First-principles data

Ce3 Cu3 Sb4 (No. 220) by r2SCAN → formation energy -0.88 eV per atom
C15 MgCu2(311) slab by r2SCAN → surface energy 1.40 J/m²
CuGaTeS (Cc) by r2SCANh → volume 22.6 Å³ per atom
Bi5 Ga2 O12 (No. 12) by r2SCAN+rVV10 → bulk modulus 138 GPa
O2 Sc1 Tl1 (No. 59) by rev-vdW-DF2 → density 7.03 g/cm³, energy above competing phases 31 meV/atom
As2 Sn2 Te5(0001) slab (No. 164) by HSE06, as a correction to r2SCAN+rVV10 → ionisation energy by HSE06 4.63 eV, electron affinity by HSE06 4.32 eV
Ag2 Cd1 S2 Se2 Si1 (No. 5), Co atom occupying a Si lattice site by the study of a defect (r2SCAN, against HSE06's band edges) → defect's formation energy in mid-gap, under the growth that favours it 0.92 eV
B3 O9 Sr3 Y1 (No. 148) by r2SCAN → depth of the self-trapped hole's level 2.35 eV, hole self-trapping energy 0.979 eV
La2IrCu3 (R-3m) by r2SCAN → computed band gap 0.00 eV
Ag6 Ba5 (No. 65) by r2SCAN → formation energy -0.26 eV per atom
TbBiSe3 (R3m), (01-18) surface by r2SCAN+D4 → surface energy 0.51 J/m²
Lu1 Pt2 Si2(101) slab (No. 139) by r2SCAN → surface energy 1.39 J/m²
Na2 Nd2 O6 Pt1 (No. 5) by the study of doping limits (r2SCAN, against HSE06's band edges) → n-type doping limit below the conduction-band bottom 1.90 eV, p-type doping limit above the valence-band top 1.05 eV
Hg7 S16 Sn1 Zn8(13-4) slab (No. 1) by r2SCAN → surface energy 0.27 J/m²
Bi1 Lu1 O4 (No. 125), Cl at an interstitial site by r2SCAN, against HSE06's band edges → defect's donor level, below the conduction-band bottom 0.05 eV, defect's acceptor level, above the valence-band top 1.97 eV, defect's deepest level, from the nearer band edge 0.97 eV
ordered FeGe0.5Si0.5(103) slab (No. 123), non-spin-polarized by PBEsol → work function 4.76 eV
Sc3Ge2 (P4/mbm), interstitial C by r2SCAN → binding energy of one added C atom 0.92 eV, volume that one added C atom takes up 4.5 Å³, change of the cell's net moment with one C atom added 0.43 μB
MgB2O4 (C2/c) by r2SCAN → volume 7.8 Å³ per atom
L21 Fe2VAl by PBEsol → density 7.02 g/cm³, energy above competing phases -104 meV/atom, states at Fermi level 0.07 per eV per atom
SrW2O6 (Pnma) by HSE06 → density 7.73 g/cm³, energy above competing phases 99 meV/atom
Mg2Zn7 (R-3m), (11-26) surface by r2SCAN → surface energy 0.91 J/m²
Al3 Gd2(331) slab (No. 43) by r2SCAN → adsorption energy of whole H2O in r2SCAN -0.94 eV
S2 Se1 Zn3 (No. 9) by G0W0 with the Wannier-Mott model (from r2SCAN) (remark: with the binding by the Wannier-Mott model) → computed optical gap by G0W0 and the Bethe-Salpeter equation 3.32 eV, energy of the lowest direct exciton by G0W0 and the Bethe-Salpeter equation 3.32 eV
O6 Sb1 Sc1 Zn2 (No. 146) by r2SCAN → volume 11.1 Å³ per atom